1. TaIrCo (101̄0) surface (space group P6₃/mmc), film 3.7 angstroms in thickness: PBEsol+DMFT largest lasting moment of a d shell in the paramagnet 0.224 μB, largest instantaneous moment of a d shell 1.456 μB, mass enhancement of the quasiparticles 1.229
2. Ta₃Mo (010) surface (space group P2₁/m), film 4.6 angstroms in thickness: PBEsol+DMFT largest lasting moment of a d shell in the paramagnet 0.091 μB, largest instantaneous moment of a d shell 1.748 μB, mass enhancement of the quasiparticles 1.026
3. ScNbP (space group Pnma): PBEsol+DMFT largest lasting moment of a d shell in the paramagnet 0.093 μB, largest instantaneous moment of a d shell 1.722 μB, mass enhancement of the quasiparticles 1.054
4. Ti₆IrGe₂ (space group P6̄2m), neutral vacancy on the Ti sublattice (14-fold site), periodic cell with 27 atoms: PBEsol+DMFT largest lasting moment of a d shell in the paramagnet 0.220 μB, largest instantaneous moment of a d shell 1.674 μB
5. Mg₂MnIr₅B₂ (space group P4/mbm), Ru incorporated on the Ir sublattice (4-fold site), on 1 of 20 sublattice sites: PBEsol+DMFT (remark: not the ground state) largest lasting moment of a d shell in the paramagnet 3.185 μB, largest instantaneous moment of a d shell 3.430 μB
6. MnNi₆Zn (space group P4/mmm), neutral antisite Ni on the Mn sublattice, periodic cell with 32 atoms: PBEsol+DMFT largest lasting moment of a d shell in the paramagnet 3.429 μB, largest instantaneous moment of a d shell 3.615 μB
7. VPd₅ (010) surface (space group Cmmm), film 5.7 angstroms in thickness: PBEsol+DMFT largest lasting moment of a d shell in the paramagnet 1.038 μB, largest instantaneous moment of a d shell 2.119 μB, mass enhancement of the quasiparticles 1.692
8. Ba₂ScFeO₆ (space group Fm3̄m), neutral O self-interstitial, periodic cell with 40 atoms: PBEsol+DMFT (remark: not the ground state) largest lasting moment of a d shell in the paramagnet 2.907 μB, largest instantaneous moment of a d shell 3.165 μB
9. MgRh₂ (space group Fd3̄m), Pb incorporated on the Mg sublattice, 6.25% Pb-doped: PBEsol+DMFT largest lasting moment of a d shell in the paramagnet 0.125 μB, largest instantaneous moment of a d shell 1.196 μB
10. BaFeSi₃ (space group I4mm), neutral vacancy on the Fe sublattice, periodic cell with 25 atoms: PBEsol+DMFT largest lasting moment of a d shell in the paramagnet 0.324 μB, largest instantaneous moment of a d shell 1.688 μB
11. SrCo2N2 (space group I4/mcm): PBEsol+DMFT largest lasting moment of a d shell in the paramagnet 0.057 μB, largest instantaneous moment of a d shell 1.505 μB, mass enhancement of the quasiparticles 1.349
12. LiCa2RuO6 (space group P21/c), neutral Ru-on-Li antisite, 40-atom cell: PBEsol+DMFT largest lasting moment of a d shell in the paramagnet 2.307 μB, largest instantaneous moment of a d shell 2.643 μB
13. Sr₂MnReSi₂ (space group P4̄m2): PBEsol+DMFT largest lasting moment of a d shell in the paramagnet 2.812 μB, largest instantaneous moment of a d shell 3.124 μB
14. CaMnIrGe2 (space group I-4m2): PBEsol+DMFT largest lasting moment of a d shell in the paramagnet 2.833 μB, largest instantaneous moment of a d shell 3.148 μB
15. SrPdMnGe₂ (space group I4̄m2), neutral vacancy on the Pd sublattice, periodic cell with 25 atoms: PBEsol+DMFT largest lasting moment of a d shell in the paramagnet 3.347 μB, largest instantaneous moment of a d shell 3.536 μB
16. Sr₂FeAuO₆ (space group R3̄): PBEsol+DMFT (remark: not the ground state) largest lasting moment of a d shell in the paramagnet 4.405 μB, largest instantaneous moment of a d shell 4.475 μB